DFT results

CuAg$_{2}$Pt$_{3}$ (space group P-3m1, No. 164), +2% uniaxial strain along [11-20], other dimensions held by HSE12s -> computed E$_{g}$ 0.00 eV